Simulation summary

Task: estimate the r²SCAN with HSE06 band edges result for a film of Nb on InGaAs2(001) (remark: this method failed a lab check: a barrier's change between two contacts on one III–V crystal; this method failed a lab check: a barrier's change between two nitrides or other such compounds on Si or Ge).
Answer: n-type SBH -0.0192 eV and p-type SBH 0.538 eV

Q: What does r²SCAN+rVV10 give for trigonal Hf2N2S(0001) covered by cubic FeSi(100)?
A: The work of separation (WoS) is 2.48 J/m², the shortest interfacial contact distance is 1.84 Å and the interfacial dipole is -0.290 eV.

Task: estimate the r²SCAN+rVV10 result for rhombohedral Al2O3(0001) covered by trigonal GaAsO4(0001), fit 2.
Answer: work of separation (WoS) 2.11 J/m², shortest interfacial contact distance 1.83 Å and interfacial dipole 0.00502 eV

Q: What does HSE06 + spin-orbit coupling give for InAs/In0.8125Al0.1875As on In0.75Al0.25As(001)?
A: The electron barrier from InAs into In0.8125Al0.1875As is 0.254 eV, the hole barrier from InAs into In0.8125Al0.1875As is 0.154 eV, the calculated Eg(InAs) is 0.316 eV and the calculated Eg(In0.8125Al0.1875As) is 0.723 eV.

Task: estimate the DFT-r2SCAN result for Sr2PdSn6 in P-3m1.
Answer: B0 50 GPa

Q: What does a dielectric-dependent hybrid + spin-orbit coupling give for the Sr0.5Ca0.5SnO3/SrZrO3 heterojunction, strained to NdScO3 (001)?
A: The hole barrier from Sr0.5Ca0.5SnO3 into SrZrO3 is -0.188 eV, the calculated Eg(Sr0.5Ca0.5SnO3) is 4.56 eV and the calculated Eg(SrZrO3) is 5.88 eV.

Q: What does r²SCAN+rVV10 give for trigonal La2O2S(0001) covered by cubic ScNi2(100)?
A: The shortest interfacial contact distance is 1.95 Å and the interfacial dipole is 1.88 eV.

Task: estimate the HSE06 with r²SCAN's spin-orbit shift result for a bilayer with BiTeI on top of SnS2.
Answer: calculated Eg(SnS2) 2.46 eV and calculated Eg(BiTeI) 1.17 eV